Calculated properties

| formula | case | functional | remark | B 1s binding energy (referenced to the Fermi level, calibrated to one measured line) [eV] |
|---|---|---|---|---|
| clean Co(0001) surface | B atom (in BH2; bonded to 2 H, and to 3 Co of the surface) of the adsorbed product of the step BH3 → BH2* + H*, adsorption density 1.19 nm⁻² | r2SCAN ΔSCF on r2SCAN+rVV10 geometries | its lab check passed, but had no case like this; the product may have lower forms | 188.03 |